DFT results

tetragonal InGe<sub>3</sub> (space group I4/mmm) by DFT-PBEsol (remark: doubtful: the cell and its end members may not have kept one structure) => mixing enthalpy (reference states: In and Ge, both in space group I4/mmm) 44.69 meV per atom
tetragonal InGe (space group P4/mmm) by rSCAN (remark: doubtful: it includes the strain energy of another functional's geometry) => mixing enthalpy (reference states: In and Ge, both in space group I4/mmm) 22.34 meV per atom